| formula | symmetry | observed | functional | bulk modulus [GPa] |
|---|---|---|---|---|
| Ge₂Si₂TaTi | No. 38 | - | DFT-PBEsol | 155 |
| Al₅GaP₆ | No. 25 | - | DFT-PBEsol | 87 |
| CuNi₂Y₃ | No. 123 | - | DFT-PBEsol | 88 |
| B₆Ti₂Zr | No. 166 | - | DFT-PBEsol | 257 |
| Au2HgPbTe4 | I-42m | - | DFT-PBEsol | 48 |
| Hf3ZrCN3 | Pm-3m | - | PET-OMAD-S (machine-learned potential) | 250 |
| CuNbRh₂ | No. 123 | - | DFT-HSE06 | 241 |
| Ti2ZnIn | P4/mmm | - | DFT-HSE06 | 110 |
| rubidium azide | No. 166 | RbN3 (I4/mcm): bulk modulus = 24 GPa | PET-MAD-S 1.6 (machine-learned potential) | 15 |
| TiMoIr3Co3 | P-4m2 | - | SevenNet-0 (machine-learned potential) | 229 |
| AuCaSnZn₂ | No. 107 | - | PET-MAD-S 1.6 (machine-learned potential) | 62 |
| AgCu₄In | No. 65 | - | DFT-r2SCAN | 127 |